{"formula": "TlAg2CrF8", "sg": "P2/m", "xc": "r2SCAN+U", "volume per atom [Å^3/atom]": 15}
{"formula": "BaPd4B", "sg": "Pnma", "xc": "r2SCAN", "volume per atom [Å^3/atom]": 17}